Computed values

## ⅔ H + ⅓ OH on diamond (111) at −1% strain
PBEsol results
grafting energy E_graft: 0.308 eV per site

## Br on strained Si(111) (ε = −3%)
Our DFT code (LDA) results
grafting energy E_graft: -0.699 eV per site

## F on strained Ge(111) (ε = +0.7%)
VASP (PBE) results
grafting energy E_graft: -0.229 eV per site

## ⅔ H + ⅓ Br on diamond (111) at −1.5% strain
PBEsol results
grafting energy E_graft: 0.261 eV per site